Calculations on Mg4ZnSb (R-3m) with DFT (PBEsol) yield a mean atomic volume of 23.7 Å^3/atom.
With PW91, we obtain for InAlO3 (P6_3/mmc) a lowest zone-center optical phonon frequency (negative if imaginary) of 94.34 cm^-1.
Calculations on FeMnPdNi (Pmmm) with DFT (PBE) yield a mean atomic volume of 13.1 Å^3/atom.
With mBJ, we obtain for PZT 50/50 (P4/mmm) (remark: doubtful) a me* of 0.99 m_0.